Computed values

* hydroxylated m-HfO2(-111) slab with 2.3 singly coordinated and 2.3 bridge-bonded OH groups per nm² of surface, Si atom (in C5H12CuSi; bonded to 4 C) of the adsorbed product of the step O-H* + Cu(hfac)(vtms) → O-Cu(vtms)* + Hhfac (vtms = vinyltrimethylsilane), coverage 0.76 per nm²: r²SCAN ΔSCF on r²SCAN+rVV10 geometries (remark: not checked against measurements; the product may have lower forms) core-level Si 2p3/2 binding-energy shift (relative to Si bonded to 4 C in gaseous Cu(hfac)(vtms)) -0.59 eV, initial-state part of the Si 2p3/2 shift (relative to Si bonded to 4 C in gaseous Cu(hfac)(vtms)) 0.26 eV, final-state (screening) part of the Si 2p3/2 shift (relative to Si bonded to 4 C in gaseous Cu(hfac)(vtms)) -0.85 eV
* OH-terminated α-cristobalite SiO2(101) with 4.9 single Si-OH groups per nm², band of the antisymmetric Hf-Cl stretch of Cl bonded to Hf (mixed with the torsion of OH bonded to Si; one mode per cell) at the reacting site before the step O-HfCl3* + H → O-HfCl2* + HCl (earlier: HfCl4 binds at O-H and loses Cl as HCl), 1.6 nm² cell: r²SCAN+rVV10 (remark: less sure, as it couples to atoms that were held) share of the named motion in the band 63 %